| Formula | System | Functional | Remark | Result |
|---|---|---|---|---|
| Si(100)-(2×1) slab fully F-capped at the dimers, one F per dimer atom | etch step (*Ge)SiF3 + *Ge-F → *Ge + *Ge + SiF4(g) (SiF4 leaving, with a neighbour's F; once the site has reacted with 2 F2; Ge in place of two of the site's Si neighbours), 1.18 nm² cell | transition-state theory on HSE06-D3(BJ)//r2SCAN+rVV10 | r2SCAN+rVV10 missed its lab check on barriers | log10 of the rate constant of the barrier-crossing step at 25 °C, with k in s⁻¹ 2.5; log10 of the rate constant of the barrier-crossing step at 250 °C, with k in s⁻¹ 6.9; log10 of the rate constant of the barrier-crossing step at 600 °C, with k in s⁻¹ 9.3 |
| Si(001)-(2×1)-Cl surface | reaction Ge2H6(g) + Cl* → GeH3* + GeH3Cl(g) (exchange with a surface group; the two bonds swap partners) at a surface Ge atom next to Ge, 2.36 nm² cell | transition-state theory on HSE06-D3(BJ)//r2SCAN+rVV10 | not checked against measurements | log₁₀ of the first-order rate constant for reaction from the adsorbed state, in s⁻¹, at 800 °C 1.4 |
| amorphous SiO2 with 4.1 OH per nm² | reaction O-H* + SiHCl3 → O-SiCl3* + H2 (first ligand exchange), 1.45 nm² cell | transition-state theory on HSE06-D3(BJ)//r2SCAN+rVV10 with a CCSD(T) cluster correction | r2SCAN+rVV10 missed its lab check on barriers; one patch of a glass that a learned potential made | log10 of the first-order rate constant in s⁻¹ for barrier crossing from the adsorbed state at 300 °C -1.1; log10 of the first-order rate constant in s⁻¹ for barrier crossing from the adsorbed state at 400 °C 0.8 |
| β-Si<sub>3</sub>N<sub>4</sub>(0001) substrate with reactive-site densities of 6.0 NH<sub>2</sub>/nm² and 6.0 NH/nm² | reaction N-H* + N-Hf(NH2)3* → (N)2Hf(NH2)2* + NH3 (condensation; following N-H* + HfCl4 → N-HfCl3* + HCl and then N-HfCl3* + NH3 → N-HfCl2(NH2)* + HCl and then N-HfCl2(NH2)* + NH3 → N-HfCl(NH2)2* + HCl and then N-HfCl(NH2)2* + NH3 → N-Hf(NH2)3* + HCl; the grafted Hf is bonded to one N and two NH2 of the surface), 1.50 nm² cell | transition-state theory on rev-vdW-DF2//r2SCAN+rVV10 | not checked against measurements | log10 of k in 1/s for the activated step at a temperature of 100 °C 10.7; log10 of k in 1/s for the activated step at a temperature of 200 °C 11.1; log10 of k in 1/s for the activated step at a temperature of 300 °C 11.4; log10 of k in 1/s for the activated step at a temperature of 400 °C 11.7 |
| Ru(0001) clean surface | reaction MoCl5 → MoCl4* + Cl* (dissociative adsorption), 1.01 nm² cell | transition-state theory on RPBE//r2SCAN+rVV10 | r2SCAN+rVV10 missed its lab check on barriers | log₁₀ of the first-order rate constant for reaction from the adsorbed state, in s⁻¹, at 100 °C 11.3; log₁₀ of the first-order rate constant for reaction from the adsorbed state, in s⁻¹, at 200 °C 11.7; log₁₀ of the first-order rate constant for reaction from the adsorbed state, in s⁻¹, at 300 °C 11.9; log₁₀ of the first-order rate constant for reaction from the adsorbed state, in s⁻¹, at 400 °C 12.0 |
| Si<sub>0.75</sub>Ge<sub>0.25</sub>(001)-(2×1):H, with the reaction site excluded from the H coverage | reaction Si2H6(g) → SiH3* + SiH3* (dissociative adsorption) at the two atoms of one dimer (bare Si and bare Si), 2.41 nm² cell | transition-state theory on HSE06-D3(BJ)//r2SCAN+rVV10 | r2SCAN+rVV10 missed its lab check on barriers; one random arrangement of the alloy | log₁₀ of the first-order rate constant for reaction from the adsorbed state, in s⁻¹, at 800 °C 10.5; log₁₀ of the first-order rate constant for reaction from the adsorbed state, in s⁻¹, at 1000 °C 10.8 |
| (010) surface of fluorinated β-Ga<sub>2</sub>O<sub>3</sub>, 11.6 F atoms/nm² | ligand transfer F* + AlCl(CH3)2 → Cl* + AlF(CH3)2, which hands Cl to a top Ga atom (originally bonded to 3 F and 2 O; already with 1 Cl in place of as many F), 1.37 nm² cell | transition-state theory on rev-vdW-DF2//r2SCAN+rVV10 | r2SCAN+rVV10 missed its lab check on barriers; a higher saddle may lie on the way; the products lie above the transition state; the surface is metastable, as it has a lower form | log10 of the first-order rate constant in s⁻¹ for reaction of the adsorbed reactant at 150 °C 7.1; log10 of the first-order rate constant in s⁻¹ for reaction of the adsorbed reactant at 250 °C 8.2; log10 of the first-order rate constant in s⁻¹ for reaction of the adsorbed reactant at 350 °C 8.9 |
| Si(001)-2×1 with H background coverage around the reaction site and one P surface atom at the nearest like site not bonded to that site | reaction SiHCl3(g) → SiHCl2* + Cl* (dissociative adsorption) at the two atoms of one dimer (bare Si and bare Si), no H on P, 2.36 nm² cell | transition-state theory on rev-vdW-DF2//r2SCAN+rVV10 | r2SCAN+rVV10 missed its lab check on barriers | log₁₀ of the first-order rate constant for reaction from the adsorbed state, in s⁻¹, at 800 °C 10.9; log₁₀ of the first-order rate constant for reaction from the adsorbed state, in s⁻¹, at 1000 °C 11.1 |